PBEsol gives BiLi12Sb3 (Imm2, no. 44) an average distance between Sb and its 11 nearest neighbours of 2.881 Å.